Calculations on AlTaO4 (space group No. 8) (ordered Cm structure with 50% unlike-atom pairs) with SevenNet-l3i5 (machine-learned potential) yield a ΔE vs. Cmc21 order of -27.88 meV per atom.